First-principles data

When NaCl-type GaN with zinc substituting for 18.8% of the cations and charge-balancing vacancies at 6.25% of the nitrogen positions (stress-free, one quasi-random Ga39Zn9N45 cell) is calculated with r2SCAN+rVV10, the volume/cation is 19.22 Å^3.
We ran r2SCAN+rVV10 on a single Mo adatom at a B step (with a triangular microfacet) of Ru(0001) (remark: this method missed its lab check on metal adatoms; the slab's magnetism may be an artefact) and found that its adsorption energy at the step foot, relative to the free atom (negative = bound) is -5.469 eV.
When the band of the wag of SiH2 bonded to Si (mixed with the wag of H bonded to two Si; one mode per cell) at the reacting site after the step Si2H6(g) → Si2H5* + H* (at the two atoms of one dimer (bare Si and bare Si)) on clean Si0.75Ge0.25(001)-2×1 (2.4 nm² cell) is calculated with GGA-PBEsol (remark: not checked against measurements; the product may have lower forms), the integrated IR absorption intensity per cell, polarised along the surface normal is 19 km/mol.
When the reaction [C5H7O2]* + Mo(NtBu)2(NMe2)2 → NMe2* + [C5H7O2]Mo(NtBu)2(NMe2) (Mo(NtBu)2(NMe2)2 = bis(tert-butylimido)bis(dimethylamido)molybdenum) at a full inhibitor layer of acetylacetone (enol) (bound by Hacac + NH2* → C5H7O2* + NH3; 3.4 per nm²), less one molecule per cell, on amorphous Si3N4 with 4.3 NH2 and 4.3 NH per nm² (1.16 nm² cell, gas at 10 Pa) is calculated with transition-state theory on ωB97M-V//r2SCAN+rVV10 (remark: not checked against measurements; crowded by its periodic images; from a constrained structure, not a true saddle; its edge-sharing tetrahedra may be unusually reactive; one patch of a glass that a learned potential made; the slab has a lower form; with estimated vibrations), the log10 of the first-order rate constant for reaction of the adsorbed species, in s⁻¹, at 250 °C is -32.3.